Formula, Case, Method, Remark, Nuclear quadrupole coupling constant C_Q of ¹⁷O [MHz], Asymmetry parameter of the nuclear quadrupole interaction
amorphous-phase InGaZnO4, "O atom (bonded to 1 In, 1 Ga and 1 Zn; to 1 In, 1 Ga and 2 Zn without the defect; 2.39 Å from the defect) at an O vacancy (charge +2; the missing O was bonded to 3 In and 1 Ga; nearest metals In at 2.2 Å, Ga at 2.2 Å, In at 2.4 Å, In at 2.9 Å and Zn at 3.5 Å)", DFT (r2SCAN), such values missed their lab check; a learned potential made the glass, 5.22, 0.58